## orthorhombic C8H8Cl2N4Zn [Ccce]
r2SCAN+rVV10 results
one-dimensional r.m.s. amplitude of vibration of zinc atoms at 0 K: 0.049 Å
one-dimensional r.m.s. amplitude of vibration of carbon atoms at 0 K: 0.069 Å
one-dimensional r.m.s. amplitude of vibration of nitrogen atoms at 0 K: 0.065 Å
one-dimensional r.m.s. amplitude of vibration of hydrogen atoms at 0 K: 0.139 Å
one-dimensional r.m.s. amplitude of vibration of chlorine atoms at 0 K: 0.066 Å

## hexagonal Na6WP4 [P6_3mc]
DFT-r2SCAN results
one-dimensional r.m.s. amplitude of vibration of sodium atoms at 0 K: 0.073 Å
one-dimensional r.m.s. amplitude of vibration of tungsten atoms at 0 K: 0.032 Å
one-dimensional r.m.s. amplitude of vibration of phosphorus atoms at 0 K: 0.056 Å

## PaPt5 [F-43m]
DFT-r2SCAN results
one-dimensional r.m.s. amplitude of vibration of protactinium atoms at 0 K: 0.030 Å
one-dimensional r.m.s. amplitude of vibration of platinum atoms at 0 K: 0.034 Å

## Zn2TeS [P-4m2]
DFT-r2SCAN results
one-dimensional r.m.s. amplitude of vibration of zinc atoms at 0 K: 0.049 Å
one-dimensional r.m.s. amplitude of vibration of tellurium atoms at 0 K: 0.038 Å
one-dimensional r.m.s. amplitude of vibration of sulfur atoms at 0 K: 0.051 Å

## orthorhombic Ba2MnHfSe5 [Cmc2_1]
r2SCAN+rVV10 results
one-dimensional r.m.s. amplitude of vibration of barium atoms at 0 K: 0.041 Å
one-dimensional r.m.s. amplitude of vibration of manganese atoms at 0 K: 0.051 Å
one-dimensional r.m.s. amplitude of vibration of hafnium atoms at 0 K: 0.036 Å
one-dimensional r.m.s. amplitude of vibration of selenium atoms at 0 K: 0.044 Å

## rhombohedral ordered Cd0.2Zn0.8Se [R3m]
DFT-r2SCAN results
one-dimensional r.m.s. amplitude of vibration of cadmium atoms at 0 K: 0.047 Å
one-dimensional r.m.s. amplitude of vibration of zinc atoms at 0 K: 0.049 Å
one-dimensional r.m.s. amplitude of vibration of selenium atoms at 0 K: 0.043 Å

## orthorhombic BaCu2O3 [Cmmm]
DFT-r2SCAN results
one-dimensional r.m.s. amplitude of vibration of barium atoms at 0 K: 0.037 Å
one-dimensional r.m.s. amplitude of vibration of copper atoms at 0 K: 0.041 Å
one-dimensional r.m.s. amplitude of vibration of oxygen atoms at 0 K: 0.062 Å

## triclinic SrAg2SnSeS3 [P1]
r2SCAN+rVV10 results
one-dimensional r.m.s. amplitude of vibration of silver atoms at 0 K: 0.053 Å
one-dimensional r.m.s. amplitude of vibration of strontium atoms at 0 K: 0.052 Å
one-dimensional r.m.s. amplitude of vibration of tin atoms at 0 K: 0.040 Å
one-dimensional r.m.s. amplitude of vibration of selenium atoms at 0 K: 0.047 Å
one-dimensional r.m.s. amplitude of vibration of sulfur atoms at 0 K: 0.058 Å

## hexagonal ZrCoSn [P-62m]
DFT-r2SCAN results
one-dimensional r.m.s. amplitude of vibration of zirconium atoms at 0 K: 0.036 Å
one-dimensional r.m.s. amplitude of vibration of cobalt atoms at 0 K: 0.043 Å
one-dimensional r.m.s. amplitude of vibration of tin atoms at 0 K: 0.033 Å

## orthorhombic AgCrSnS4 [Imma]
DFT-r2SCAN results
one-dimensional r.m.s. amplitude of vibration of silver atoms at 0 K: 0.046 Å
one-dimensional r.m.s. amplitude of vibration of chromium atoms at 0 K: 0.042 Å
one-dimensional r.m.s. amplitude of vibration of tin atoms at 0 K: 0.038 Å
one-dimensional r.m.s. amplitude of vibration of sulfur atoms at 0 K: 0.049 Å

## monoclinic K6Si2O7 [P2_1/c]
DFT-r2SCAN results
one-dimensional r.m.s. amplitude of vibration of potassium atoms at 0 K: 0.060 Å
one-dimensional r.m.s. amplitude of vibration of silicon atoms at 0 K: 0.045 Å
one-dimensional r.m.s. amplitude of vibration of oxygen atoms at 0 K: 0.068 Å

## rhombohedral MnGe2Te4 [R-3m]
r2SCAN+rVV10 results
one-dimensional r.m.s. amplitude of vibration of manganese atoms at 0 K: 0.047 Å
one-dimensional r.m.s. amplitude of vibration of germanium atoms at 0 K: 0.048 Å
one-dimensional r.m.s. amplitude of vibration of tellurium atoms at 0 K: 0.041 Å

## monoclinic CH5ClNO3PZn [P2_1/c]
r2SCAN+rVV10 results
one-dimensional r.m.s. amplitude of vibration of nitrogen atoms at 0 K: 0.070 Å
one-dimensional r.m.s. amplitude of vibration of hydrogen atoms at 0 K: 0.142 Å
one-dimensional r.m.s. amplitude of vibration of zinc atoms at 0 K: 0.049 Å
one-dimensional r.m.s. amplitude of vibration of carbon atoms at 0 K: 0.065 Å
one-dimensional r.m.s. amplitude of vibration of phosphorus atoms at 0 K: 0.047 Å
one-dimensional r.m.s. amplitude of vibration of oxygen atoms at 0 K: 0.067 Å

## monoclinic Ca2CoSbO6 [P2_1/c]
r2SCAN+U results
one-dimensional r.m.s. amplitude of vibration of calcium atoms at 0 K: 0.048 Å
one-dimensional r.m.s. amplitude of vibration of cobalt atoms at 0 K: 0.038 Å
one-dimensional r.m.s. amplitude of vibration of antimony atoms at 0 K: 0.028 Å
one-dimensional r.m.s. amplitude of vibration of oxygen atoms at 0 K: 0.056 Å

## trigonal CaTiTeO6 [P312]
DFT-r2SCAN results
one-dimensional r.m.s. amplitude of vibration of calcium atoms at 0 K: 0.049 Å
one-dimensional r.m.s. amplitude of vibration of titanium atoms at 0 K: 0.042 Å
one-dimensional r.m.s. amplitude of vibration of tellurium atoms at 0 K: 0.030 Å
one-dimensional r.m.s. amplitude of vibration of oxygen atoms at 0 K: 0.055 Å

## γ-In2Se3
r2SCAN+rVV10 results
one-dimensional r.m.s. amplitude of vibration of indium atoms at 0 K: 0.044 Å
one-dimensional r.m.s. amplitude of vibration of selenium atoms at 0 K: 0.046 Å

## CdInPS [R3m]
r2SCAN+rVV10 results
one-dimensional r.m.s. amplitude of vibration of cadmium atoms at 0 K: 0.046 Å
one-dimensional r.m.s. amplitude of vibration of indium atoms at 0 K: 0.041 Å
one-dimensional r.m.s. amplitude of vibration of phosphorus atoms at 0 K: 0.050 Å
one-dimensional r.m.s. amplitude of vibration of sulfur atoms at 0 K: 0.053 Å

## orthorhombic Ni3B [Cmcm]
DFT-r2SCAN results
one-dimensional r.m.s. amplitude of vibration of nickel atoms at 0 K: 0.040 Å
one-dimensional r.m.s. amplitude of vibration of boron atoms at 0 K: 0.062 Å

## cubic Cs3SbSe3 [P2_13]
r2SCAN+rVV10 results
one-dimensional r.m.s. amplitude of vibration of cesium atoms at 0 K: 0.054 Å
one-dimensional r.m.s. amplitude of vibration of antimony atoms at 0 K: 0.049 Å
one-dimensional r.m.s. amplitude of vibration of selenium atoms at 0 K: 0.056 Å

## α-Li3AlF6
DFT-r2SCAN results
one-dimensional r.m.s. amplitude of vibration of lithium atoms at 0 K: 0.088 Å
one-dimensional r.m.s. amplitude of vibration of aluminum atoms at 0 K: 0.045 Å
one-dimensional r.m.s. amplitude of vibration of fluorine atoms at 0 K: 0.061 Å

## orthorhombic CuAlSeS [I2_12_12_1]
DFT-r2SCAN results
one-dimensional r.m.s. amplitude of vibration of copper atoms at 0 K: 0.054 Å
one-dimensional r.m.s. amplitude of vibration of aluminum atoms at 0 K: 0.051 Å
one-dimensional r.m.s. amplitude of vibration of selenium atoms at 0 K: 0.041 Å
one-dimensional r.m.s. amplitude of vibration of sulfur atoms at 0 K: 0.050 Å

## LaEr3S6 [P21/m]
DFT-r2SCAN results
one-dimensional r.m.s. amplitude of vibration of lanthanum atoms at 0 K: 0.035 Å
one-dimensional r.m.s. amplitude of vibration of erbium atoms at 0 K: 0.034 Å
one-dimensional r.m.s. amplitude of vibration of sulfur atoms at 0 K: 0.050 Å

## tetragonal Nb4NiP [P4/mcc]
DFT-r2SCAN results
one-dimensional r.m.s. amplitude of vibration of niobium atoms at 0 K: 0.034 Å
one-dimensional r.m.s. amplitude of vibration of nickel atoms at 0 K: 0.037 Å
one-dimensional r.m.s. amplitude of vibration of phosphorus atoms at 0 K: 0.044 Å

## rhombohedral Ba3AgSbO6 [R-3c]
DFT-r2SCAN results
one-dimensional r.m.s. amplitude of vibration of silver atoms at 0 K: 0.050 Å
one-dimensional r.m.s. amplitude of vibration of barium atoms at 0 K: 0.036 Å
one-dimensional r.m.s. amplitude of vibration of antimony atoms at 0 K: 0.030 Å
one-dimensional r.m.s. amplitude of vibration of oxygen atoms at 0 K: 0.061 Å